First-principles data

bixbyite indium(III) oxide, Cu at an interstitial site (Cuᵢ), charge +1, defect conc. 1E20 cm-3, w/o free-carrier scattering / PBEsol (partly with r2SCAN force constants) + T-matrix and Boltzmann transport (remark: the same calculation in r2SCAN missed its lab check on dopants that give free carriers; the defect's scattering is probably a little low; rough, as an atom is too loosely held to be harmonic) / lattice thermal conductivity κ_L at 300 K for a boundary mean free path of 20 nm 3.00 W m-1 K-1 / lattice thermal conductivity κ_L at 300 K for a boundary mean free path of 100 nm 4.11 W m-1 K-1 / lattice thermal conductivity κ_L at 300 K for a boundary mean free path of 1000 nm 5.46 W m-1 K-1
wurtzite GaN [P63mc], Ge on Ga's site, charge +1, no free-carrier scattering, 1e20 defects/cm³, averaged over directions / HSE06 (partly with r2SCAN force constants) + T-matrix and Boltzmann transport (remark: the same calculation in r2SCAN missed its lab check on dopants that give free carriers; the defect's scattering is probably a little low) / LTC at 300 K with the defect modelled solely by changes in interatomic force constants 209 W m-1 K-1
monoclinic zirconium dioxide, H replacing O (H_O), O_3c site, defect charge +1, N_def = 1×10²⁰ cm⁻³, scattering by carriers omitted, directional average / r2SCAN + T-matrix and Boltzmann transport (remark: this method missed its lab check on dopants that give free carriers; the host's anharmonic force constants fit less well than usual) / κ_lat at 300 K with the defects modeled as pure mass disorder 10.7 W m-1 K-1
indium gallium zinc oxide [R3m, #160], Ta replacing In (Ta_In), ordered model, q = +2, n_def = 1×10²⁰ cm⁻³, without phonon-carrier scattering / HSE06 (partly with r2SCAN force constants) + T-matrix and Boltzmann transport (remark: the same calculation in r2SCAN missed its lab check on dopants that give free carriers; the defect's scattering is probably a little low; the real, disordered material conducts heat much less well) / phonon thermal conductivity normal to the c-axis at 300 K 22.0 W m-1 K-1 / lattice contribution to the thermal conductivity in the c direction at 300 K 16.8 W m-1 K-1
3C-silicon carbide, Rh replacing C (Rh_C), defects of charge +1, ignoring scattering from mobile carriers / r2SCAN + T-matrix and Boltzmann transport (remark: this method missed its lab check on dopants that give free carriers; the defect's scattering is probably a little low; may not be converged in the phonon mesh; rough, as it's largely extrapolated to long waves) / phonon thermal conductivity at 300 K and a defect density of 1 × 10²¹ cm⁻³ 62.4 W m-1 K-1
beta-silicon nitride, Ti replacing Si (Ti_Si), uncharged defects, mean over crystal directions / r2SCAN + T-matrix and Boltzmann transport (remark: this method missed its lab check; this method makes the pure crystal's conductivity far too high) / phonon thermal conductivity at 300 K and a defect density of 1 × 10¹⁷ cm⁻³ 205 W m-1 K-1 / lattice thermal conductivity at 300 K for a defect concentration of 1 × 10¹⁸ cm⁻³ 202 W m-1 K-1 / phonon contribution to the thermal conductivity at 300 K with 1 × 10¹⁹ defects per cm³ 179 W m-1 K-1 / lattice thermal conductivity κ_L (300 K, 1e20 defects/cm³) 107 W m-1 K-1 / phonon thermal conductivity at 300 K and a defect density of 1 × 10²¹ cm⁻³ 43.6 W m-1 K-1
magnesia, C replacing Mg (C_Mg), defect charge +2, C in a relaxed off-site position, scattering by free carriers excluded, 1e20 defects per cm³ / PBEsol (partly with r2SCAN force constants) + T-matrix and Boltzmann transport (remark: the same calculation in r2SCAN missed its lab check on dopants that give free carriers; the defect's scattering is probably a little low) / lattice thermal conductivity κ_L at 300 K for a boundary mean free path of 20 nm 14.3 W m-1 K-1 / lattice thermal conductivity κ_L at 300 K for a boundary mean free path of 100 nm 21.0 W m-1 K-1 / lattice thermal conductivity κ_L at 300 K for a boundary mean free path of 1000 nm 27.9 W m-1 K-1
C [Fd-3m], interstitial Mg, neutral / PBEsol (partly with r2SCAN force constants) + T-matrix and Boltzmann transport (remark: the same calculation in r2SCAN missed its lab check; from a small supercell, whose images affect the defect strongly) / phonon thermal conductivity at 300 K and a defect density of 1 × 10¹⁷ cm⁻³ 2290 W m-1 K-1 / lattice thermal conductivity at 300 K for a defect concentration of 1 × 10¹⁸ cm⁻³ 2090 W m-1 K-1 / phonon contribution to the thermal conductivity at 300 K with 1 × 10¹⁹ defects per cm³ 1280 W m-1 K-1 / lattice thermal conductivity κ_L (300 K, 1e20 defects/cm³) 471 W m-1 K-1
rutile germania, N replacing O (N_O), charge state 0, 1 unpaired electron, defect density 1e20 cm⁻³, isotropic average / PBEsol (partly with r2SCAN force constants) + T-matrix and Boltzmann transport (remark: the same calculation in r2SCAN missed its lab check; leaves out scattering by the defect's spin or reorientation) / κ_lat at 300 K with the defects modeled as pure mass disorder 44.9 W m-1 K-1 / LTC at 300 K with the defect modelled solely by changes in interatomic force constants 43.4 W m-1 K-1
zinc-blende GaAs [F-43m], O on As's site, charge +1, no free-carrier scattering, 1e20 defects/cm³ / PBEsol (partly with r2SCAN force constants) + T-matrix and Boltzmann transport (remark: the same calculation in r2SCAN missed its lab check on dopants that give free carriers) / κ_lat at 300 K with the defects modeled as pure mass disorder 31.6 W m-1 K-1
indium(III) phosphide, vanadium replacing In, charge state 0, 2 unpaired spins, defect concentration 1e20 cm⁻³ / r2SCAN + T-matrix and Boltzmann transport (remark: this method missed its lab check; leaves out scattering by the defect's spin or reorientation) / κ_lat at 300 K with the defects modeled as pure mass disorder 40.3 W m-1 K-1 / LTC at 300 K with the defect modelled solely by changes in interatomic force constants 44.6 W m-1 K-1
zinc-blende GeSi [F-43m], Cr on Ge's site, ordered model, neutral, 2 unpaired electrons / PBEsol (partly with r2SCAN force constants) + T-matrix and Boltzmann transport (remark: the same calculation in r2SCAN missed its lab check; leaves out scattering by the defect's spin or reorientation; from a small supercell, whose images affect the defect strongly; the real, disordered material conducts heat much less well) / phonon thermal conductivity at 300 K and a defect density of 1 × 10¹⁷ cm⁻³ 109 W m-1 K-1 / lattice thermal conductivity at 300 K for a defect concentration of 1 × 10¹⁸ cm⁻³ 106 W m-1 K-1 / phonon contribution to the thermal conductivity at 300 K with 1 × 10¹⁹ defects per cm³ 89.3 W m-1 K-1 / lattice thermal conductivity κ_L (300 K, 1e20 defects/cm³) 47.9 W m-1 K-1 / phonon thermal conductivity at 300 K and a defect density of 1 × 10²¹ cm⁻³ 18.5 W m-1 K-1
wurtzite beryllia [P6₃mc, #186], Cr replacing Be (Cr_Be), q = -1, S = 5/2, without phonon–carrier scattering, n_def = 1×10²⁰ cm⁻³ / PBEsol (partly with r2SCAN force constants) + T-matrix and Boltzmann transport (remark: the same calculation in r2SCAN missed its lab check on dopants that give free carriers; the defect's scattering is probably a little low; leaves out scattering by the defect's spin or reorientation) / phonon thermal conductivity normal to the c-axis at 300 K 153 W m-1 K-1 / lattice contribution to the thermal conductivity in the c direction at 300 K 162 W m-1 K-1
beta-gallium(III) oxide, P replacing O (P_O), O site (CN = 3, 2 tetrahedral Ga neighbors), Q = -1, P off-site after relaxation, w/o free-carrier scattering, defect conc. 1E20/cm3, cell lengths b < c < a / HSE06 (partly with r2SCAN force constants) + T-matrix and Boltzmann transport (remark: the same calculation in r2SCAN missed its lab check on dopants that give free carriers; the defect's scattering is probably a little low) / lattice thermal conductivity along the a axis at 300 K 10.0 W m-1 K-1 / phonon thermal conductivity in the b direction at 300 K 15.0 W m-1 K-1 / phonon thermal conductivity normal to the (001) plane at 300 K 13.3 W m-1 K-1
cubic BAs [F-43m], Y on B's site, neutral, Y relaxed off the site, like an interstitial beside a vacancy / PBEsol (partly with r2SCAN force constants) + T-matrix and Boltzmann transport (remark: the same calculation in r2SCAN missed its lab check; rough, as it's largely extrapolated to long waves; from a small supercell, whose images affect the defect strongly) / phonon thermal conductivity at 300 K and a defect density of 1 × 10²¹ cm⁻³ 30.9 W m-1 K-1
m-hafnia, Be replacing Hf (Be_Hf), q = -2, Be relaxed off-site to a vacancy–interstitial-like geometry, no electron–phonon scattering, isotropic average / PBEsol (partly with r2SCAN force constants) + T-matrix and Boltzmann transport (remark: the same calculation in r2SCAN missed its lab check on dopants that give free carriers; the defect's scattering is probably a little low; the host's anharmonic force constants fit less well than usual) / phonon thermal conductivity at 300 K and a defect density of 1 × 10¹⁷ cm⁻³ 13.1 W m-1 K-1 / lattice thermal conductivity at 300 K for a defect concentration of 1 × 10¹⁸ cm⁻³ 13.1 W m-1 K-1 / phonon contribution to the thermal conductivity at 300 K with 1 × 10¹⁹ defects per cm³ 12.6 W m-1 K-1 / lattice thermal conductivity κ_L (300 K, 1e20 defects/cm³) 9.80 W m-1 K-1 / phonon thermal conductivity at 300 K and a defect density of 1 × 10²¹ cm⁻³ 4.60 W m-1 K-1
gallium(III) phosphide, Y replacing Ga (Y_Ga), electrically neutral / HSE06 (partly with r2SCAN force constants) + T-matrix and Boltzmann transport (remark: the same calculation in r2SCAN missed its lab check; from a small supercell, whose images affect the defect strongly) / phonon thermal conductivity at 300 K and a defect density of 1 × 10¹⁷ cm⁻³ 111 W m-1 K-1 / lattice thermal conductivity at 300 K for a defect concentration of 1 × 10¹⁸ cm⁻³ 98.2 W m-1 K-1 / phonon contribution to the thermal conductivity at 300 K with 1 × 10¹⁹ defects per cm³ 67.9 W m-1 K-1 / lattice thermal conductivity κ_L (300 K, 1e20 defects/cm³) 35.5 W m-1 K-1 / phonon thermal conductivity at 300 K and a defect density of 1 × 10²¹ cm⁻³ 15.0 W m-1 K-1
zinc-blende AlP [F-43m], interstitial Si, charge +2, no free-carrier scattering, 1e20 defects/cm³ / PBEsol (partly with r2SCAN force constants) + T-matrix and Boltzmann transport (remark: the same calculation in r2SCAN missed its lab check on dopants that give free carriers; the defect's scattering is probably a little low) / phonon thermal conductivity at 300 K including only the defect's force-constant perturbation and not its mass 36.1 W m-1 K-1
zinc(II) oxide, Be replacing Zn (Be_Zn), 1 × 10²⁰ neutral defects per cubic centimeter / PBEsol (partly with r2SCAN force constants) + T-matrix and Boltzmann transport (remark: the same calculation in r2SCAN missed its lab check) / phonon thermal conductivity normal to the c-axis at 300 K 36.5 W m-1 K-1 / lattice contribution to the thermal conductivity in the c direction at 300 K 39.9 W m-1 K-1
diamond cubic Si [Fd-3m], Cr on Si's site, neutral, 2 unpaired electrons, 1e20 defects/cm³ / HSE06 (partly with r2SCAN force constants) + T-matrix and Boltzmann transport (remark: the same calculation in r2SCAN missed its lab check; leaves out scattering by the defect's spin or reorientation; from a small supercell, whose images affect the defect strongly) / κ_lat at 300 K with the defects modeled as pure mass disorder 138 W m-1 K-1 / LTC at 300 K with the defect modelled solely by changes in interatomic force constants 90.8 W m-1 K-1
wurtzite InN [P63mc], Ga on In's site, neutral, 1e20 defects/cm³ / r2SCAN + T-matrix and Boltzmann transport (remark: this method missed its lab check) / phonon thermal conductivity normal to the c-axis at 300 K 74.0 W m-1 K-1 / lattice contribution to the thermal conductivity in the c direction at 300 K 78.6 W m-1 K-1
indium(III) arsenide, indium monovacancy (V_In), defects of charge -3, ignoring scattering from mobile carriers / r2SCAN + T-matrix and Boltzmann transport (remark: this method missed its lab check on dopants that give free carriers; the defect's scattering is probably a little low; the host's gap nearly or wholly closes in this functional; a lower structure may have been missed; this charge state may not be the stable one) / phonon thermal conductivity at 300 K and a defect density of 1 × 10¹⁷ cm⁻³ 24.1 W m-1 K-1 / lattice thermal conductivity at 300 K for a defect concentration of 1 × 10¹⁸ cm⁻³ 23.3 W m-1 K-1 / phonon contribution to the thermal conductivity at 300 K with 1 × 10¹⁹ defects per cm³ 18.3 W m-1 K-1 / lattice thermal conductivity κ_L (300 K, 1e20 defects/cm³) 8.88 W m-1 K-1 / phonon thermal conductivity at 300 K and a defect density of 1 × 10²¹ cm⁻³ 3.40 W m-1 K-1
c-boron nitride, Mg replacing B (Mg_B), q = +1, S = 2/2, without phonon–carrier scattering, n_def = 1×10²⁰ cm⁻³ / r2SCAN + T-matrix and Boltzmann transport (remark: this method missed its lab check on dopants that give free carriers; the defect's scattering is probably a little low; leaves out scattering by the defect's spin or reorientation; rough, as its spin state depends on the k-points; sensitive to a small gap between the defect's levels) / LTC at 300 K with the defect modelled solely by changes in interatomic force constants 377 W m-1 K-1
sapphire (aluminum oxide), P replacing Al (P_Al), 1E20 defects/cm3 of charge -2, P relaxes away from the ideal site, no phonon scattering by carriers, direction-averaged / r2SCAN + T-matrix and Boltzmann transport (remark: this method missed its lab check on dopants that give free carriers; the defect's scattering is probably a little low) / lattice thermal conductivity κ_L at 300 K for a boundary mean free path of 20 nm 9.88 W m-1 K-1 / lattice thermal conductivity κ_L at 300 K for a boundary mean free path of 100 nm 15.1 W m-1 K-1 / lattice thermal conductivity κ_L at 300 K for a boundary mean free path of 1000 nm 22.0 W m-1 K-1
germanium, Pd at a substitutional site (Pd_Ge), electrically neutral / PBEsol (partly with r2SCAN force constants) + T-matrix and Boltzmann transport (remark: the same calculation in r2SCAN missed its lab check; the change in the bonds probably reaches beyond the atoms calculated; rough, as its electronic state depends on the k-points; the host's gap nearly or wholly closes in this functional; rough, as an atom is too loosely held to be harmonic; the force constants are rough) / phonon thermal conductivity at 300 K and a defect density of 1 × 10¹⁷ cm⁻³ 47.9 W m-1 K-1 / lattice thermal conductivity at 300 K for a defect concentration of 1 × 10¹⁸ cm⁻³ 42.0 W m-1 K-1 / phonon contribution to the thermal conductivity at 300 K with 1 × 10¹⁹ defects per cm³ 31.3 W m-1 K-1 / lattice thermal conductivity κ_L (300 K, 1e20 defects/cm³) 14.7 W m-1 K-1 / phonon thermal conductivity at 300 K and a defect density of 1 × 10²¹ cm⁻³ 3.80 W m-1 K-1